First-principles data

Formula  Symmetry  Case  Theory  Remark  Result  lab value
Mg-Co compound MgCo$_{5}$  P$\bar{6}$2m  using the MgRh$_{5}$ cell parameters  HSEsol  -  DOS near E$_{F}$ (about ±0.2 eV) 0.414 states/eV per atom; DOS spin polarization near E$_{F}$ -42.16 %  -
calcium cadmium copper oxide CaCdCu$_{4}$O$_{6}$  Pmm2  -  DFT-PBEsol  -  Θ$_{D}$ (elastic) 319.3 K  -
β-beryllium oxide  -  -1% axial strain in the [110] direction  DFT-PBEsol  -  computed lowest direct band-gap energy E$_{dir}$ 7.155 eV  unstrained BeO (P63mc): band gap = 10.6 eV
InGa2PAs2  Imm2  -  DFT-PBEsol  -  V/N 23.5 Å^3/atom  -
Al2BP2As  I-4m2  -  PET-OMat-S (machine-learned potential)  -  softest optical mode frequency at q = 0 (negative if unstable) 99.17 cm^-1  -
GaAlSb2  Pmm2  -  DFT-PBEsol  -  V/N 28.9 Å^3/atom  -
Hf2SnS2Se4  P3m1  -  HSE06+D3(BJ)  without LO-TO splitting  highest phonon wavenumber at q = 0 (without LO–TO splitting) 345 cm^-1  -
cesium lead oxide Cs$_{2}$Pb$_{2}$O$_{3}$  R$\bar{3}$m  -  DFT-r2SCAN  -  softest optical mode frequency at q = 0 (negative if unstable) 17.19 cm^-1; average high-frequency dielectric constant 4.370; long-wavelength refractive index n$_{∞}$ averaged over polarisation directions 2.090  -
Cd$_{2}$SeO  Cm  -  DFT-r2SCAN  -  average bond length from Se to its 4 closest atoms 2.676 Å; average bond length from O to its 4 closest atoms 2.279 Å  -
selenium trioxide (SeO$_{3}$)  P6$_{3}$22  -  DFT-PBEsol  -  computed E$_{gap}$ 0.00 eV  -
PtNiGe$_{2}$Si$_{2}$  R$\bar{3}$m  +1.2% axial strain in the [0001] direction  DFT-PBEsol  -  softest optical mode frequency at q = 0 (negative if unstable) 57.37 cm^-1  -
Al-Ru compound Al$_{3}$Ru$_{2}$  P$\bar{3}$m1  -  PET-OMat-S (machine-learned potential)  -  softest optical mode frequency at q = 0 (negative if unstable) 150.3 cm^-1  -
SrSbBiO$_{6}$  P312  -  optPBE-vdW  -  softest optical mode frequency at q = 0 (negative if unstable) 100.5 cm^-1  -
Y2ScInN4  Cmmm  -1% uniaxial strain along [010]  PBEsol on HSE06 bands with spin–orbit coupling  -  electron mobility averaged over all directions at room temperature 265.5 cm²/(V s); electron mobility μ$_{e}$ in the loading direction at room temperature 105.4 cm²/(V s); μ$_{n}$ (⊥ stress, avg., 300 K) 345.5 cm²/(V s); μ$_{h}$ (300 K, directional average) 70.47 cm²/(V s); μ$_{h}$ along the stress axis at room temperature 96.48 cm²/(V s); μ$_{p}$ (⊥ stress, avg., 300 K) 57.46 cm²/(V s)  -
ScLaYAg  P4mm  -  DFT-HSE06  -  computed E$_{gap}$ 0.00 eV  -
molybdenum trisulfide (MoS$_{3}$)  Imma  (001) biaxial strain, ε = -2%  DFT-PBEsol  -  softest optical mode frequency at q = 0 (negative if unstable) -180.9 cm^-1  -
GaAlAsSb  P3m1  -  MS2  -  computed E$_{gap}$ 0.72 eV  -
niobium platinum silicide NbPtSi$_{2}$  P4/nmm  -  HSE12s  -  softest optical mode frequency at q = 0 (negative if unstable) 74.73 cm^-1  -
barium magnesium oxide Ba$_{3}$MgO$_{4}$  P6$_{3}$/mmc  -  DFT-PBEsol  doubtful: the cell and its end members may not have kept one structure  enthalpy of mixing ΔH$_{mix}$ from the P63/mmc end members BaO and MgO 308.2 meV/atom  -
ordered Hg$_{0.5}$Zn$_{0.5}$S  P3m1  -  PET-OMAD-S (machine-learned potential)  -  G$_{Hill}$ 22.01 GPa; modulus of elasticity (Hill average) 59.31 GPa; elastic modulus C$_{11}$ 88.59 GPa; elastic modulus C$_{12}$ 49.13 GPa; elastic modulus C$_{13}$ 47.09 GPa; elastic modulus C$_{33}$ 124.9 GPa  -
SrPbF6  P312  -  DD-r2SCANH  -  computed E$_{gap}$ 9.27 eV  -
Ag-Mg-Bi compound AgMgBi  F$\bar{4}$3m  3 GPa  TASK  -  computed E$_{gap}$ 0.00 eV  -
bismuth oxyselenide (Bi$_{2}$O$_{2}$Se)  I4/mmm  -  CAM-B3LYP  -  computed lowest direct band-gap energy E$_{dir}$ 4.783 eV  -
ordered Cd$_{0.75}$Hg$_{0.25}$Te  R3m  -  AM05  doubtful: it includes the strain energy of another functional's geometry  E$_{f}$ -0.35 eV atom⁻¹  -